DFT results

Formula  Symmetry  System  Functional  Conduction-band effective mass [m₀]
GaTeCl  Pnnm  sheet, 2 layers  r²SCAN+D3(BJ)-ATM  0.31